Calculations on Y₄Zr₄Pb₃Sb (I4mm) with vdW-DF-C09 (remark: doubtful: it includes the strain energy of another functional's geometry) yield a ΔE_mix vs. P4/nmm YZrPb and P4/nmm YZrSb of 1.713 meV/atom.